Computed values

1. gaseous MoO2Me, name: methyldioxomolybdenum: ωB97X-D3(BJ) Mo-O distance (center to ligand) 1.674 Å, Mo-C distance 2.097 Å, C-Mo-O angle 112 degrees, O-Mo-O angle 112 degrees
2. third transition state in the aqueous cleavage of the Mo-O bond of MoO2(OH)-OMoO2OH (a cluster model of MoO3) by H2O2 (keeping its O-O bond), 3 further explicit waters, etchant at 1 mol/L, a path on which the metal first binds the new group; at this point: Mo-O breaks: B3LYP-D4/C-PCM Mo-O distance (bond to the leaving group) 2.978 Å, magnitude of the imaginary frequency 54 cm-1
3. gas-phase reaction MoOCl4 + Si(OH)(CH3)(OSiH3)2 → MoO(OSi(CH3)(OSiH3)2)Cl3 + HCl, second reactant: a molecular model of a silanol beside a methyl; surface modeled: a low-k organosilicate: ωB97X-D3(BJ) (remark: the new group bends back onto the metal, which a surface may not allow) Mo-O distance (new bond in the first product) 1.84 Å, Mo-O Mayer bond order (new bond in the first product) 1.06, Hirshfeld charge on the Mo in the first product 0.87 e
4. gaseous MoO3⁻, doublet, anion of: molybdenum trioxide: ωB97X-D3(BJ) Mo-O distance (center to ligand) 1.730 Å, O-Mo-O angle 117 degrees